DFT results

- Sb2S2Te (R-3m), atomically thin sheet, thickness 1 layer: PBEsol+D3 cleavage energy 0.56 J m-2